Calculated properties

With RPA@r²SCAN, we obtain for BGaZr2 [R-3m, No. 166] an E_form of -0.51 eV atom⁻¹.

Calculations on Cd5S8Zn3 [Pm, No. 6] with DFT-HSE06 yield an E_form of -0.80 eV atom⁻¹.